| crystal | space group | system | theory | remark | result |
|---|---|---|---|---|---|
| ordered K₂MgSn₀.₅Si₀.₅ | Amm2 | - | PET-OMat-S (machine-learned potential) | - | atomic volume 37.3 Å3/atom |
| CrMoPt2Ni12 | Cmmm | +1.5% shear strain between [001] and [010] | DFT (PBEsol) | - | magnetization M 0.06 Bohr magnetons per atom |
| Al2 Ta2 Ti1 | P4/mbm | - | MS-B86bl | - | atomic volume 16.8 Å3/atom |
| Mo1 Pd1 Se4 | P2₁/c | - | DFT (PBEsol) | - | ΔHf -0.32 eV atom⁻¹ |
| C₇H₃BrN₄ | P2₁ | at 1.5 GPa | PET-MAD-S 1.6+D3(BJ) (machine-learned potential) | - | atomic volume 11.4 Å3/atom |
| Rh1 Si2 Zn1 | P4/nmm | - | r2SCAN meta-GGA | - | density of states N(E) averaged over approximately EF ± 0.2 eV 0.281 states/eV per atom |
| C5 Sn4 W1 | P3m1 | - | r2SCAN meta-GGA | - | atomic volume 15.4 Å3/atom |
| Nb10Si6C | P-31m | - | vdW-DF-cx | doubtful: it includes the strain energy of another functional's geometry | ΔHf -0.74 eV atom⁻¹ |